Calculated properties

Q: What does LAK on r²SCAN geometries give for MgZnO2 (Pmc21) with 6.25% of the Mg sites occupied by Sn (1.3×10²¹ cm⁻³) (ordered alloy, periodic array of neutral dopants, at the undoped r2SCAN lattice, no spin-orbit coupling) (remark: not checked against measurements)?
A: The computed ε̄ − EV of the second-lowest in-gap impurity band is 1.58 eV, the computed E − EV at the bottom of the second-lowest in-gap impurity band is 1.38 eV, the computed top of the second-lowest impurity band in the band gap, measured from the valence band maximum is 1.62 eV, the filled fraction of the second-lowest in-gap dopant band is 100 %, the second-lowest in-gap impurity-band weight on Sn is 31 % and the share of the second-lowest impurity band in the gap residing on Sn's neighboring atoms is 52 %.

Q: What does TASK on r²SCAN+rVV10 geometries give for Os-doped 2H-WSe2 (P63/mmc) with 4.17% of W sites substituted (6.7×10²⁰ cm⁻³) (bulk layered crystal, periodic array of neutral dopants, at the undoped r2SCAN+rVV10 lattice, site symmetry mm2, no spin-orbit coupling) (remark: not checked against measurements)?
A: The computed ε̄ − EV of the second-lowest in-gap impurity band is 1.42 eV, the computed E − EV at the bottom of the second-lowest in-gap impurity band is 1.23 eV, the computed top of the second-lowest impurity band in the band gap, measured from the valence band maximum is 1.52 eV, the filled fraction of the second-lowest in-gap dopant band is 0.0 %, the second-lowest in-gap impurity-band weight on Os is 26 % and the share of the second-lowest impurity band in the gap residing on Os's neighboring atoms is 11 %.